HSE06 predicts that MgLiCuGeSTe3 (space group P1) has a strong optical absorption onset E_onset at 10 μm⁻¹ of 2.289 eV, a power reflection coefficient at 589 nm of 25.80 %, an index of refraction at 589 nm of 3.026, an optical extinction coefficient at a wavelength of 589 nm of 0.323, an index of refraction at 193 nm of 2.300 and an optical extinction coefficient at a wavelength of 193 nm of 1.929. GFN1-xTB (tight binding) predicts that Al6NP4As (space group P3m1) has a G_VRH of 32.40 GPa, a modulus of elasticity (Hill average) of 84.44 GPa, an elastic tensor component C11 of 119.7 GPa, an elastic tensor component C12 of 54.96 GPa, an elastic tensor component C13 of 40.01 GPa and an elastic tensor component C33 of 134.3 GPa. r²SCAN predicts that TaTiMn4B2 (space group Amm2) (uniaxially strained by +1.6% along [100]) (remark: doubtful) has a volume per atom of 11.7 Å³/atom. r²SCAN gives ZnAlSbSe (space group R3m) a volumetric mass density of 4.638 g/cm^3, an average nearest-neighbor distance ⟨dNN⟩ of 2.514 Å, a lattice parameter a of 4.224 Å, a unit-cell edge length c of 20.38 Å and a mean bond length between the Sb site and its 4 nearest neighbours of 2.609 Å. r2SCAN+rVV10 gives Re3Pt12Cu (space group P4/mmm) (remark: doubtful: it includes the strain energy of another functional's geometry) a heat of formation of 0.03 eV per atom. PET-OMAD-S (machine-learned potential) gives MgAl2B6 (space group P6/mmm) a softest optical mode frequency at q = 0 (negative if unstable) of 240.3 1/cm. HSE06 predicts that ordered HgBeSe0.5Te1.5 (space group P3m1) has a calculated minimum direct band gap of 0.458 eV. r²SCAN predicts that CaGe2S3 (space group P-3m1) has a bulk modulus K of 66 GPa. r2SCAN+D3(BJ) gives W2MoReSe8 (space group Imm2) (biaxial ε∥ = +2%, (010) plane) a maximum first-shell bond length around selenium of 2.584 Å and a strain perpendicular to the (010) plane of -1.214 %. LMBJ gives AgHg2GaS2Se2 (space group Cm) an effective mass of electrons of 0.18 m_0. RPA@r2SCAN predicts that YAuTe2 (space group P-3m1) has a heat of formation of -0.90 eV per atom. PET-OMat-S (machine-learned potential) gives CaScAl6 (space group P4/mmm) (+1.5% biaxial strain in the (001) plane) a volume per atom of 18.9 Å³/atom.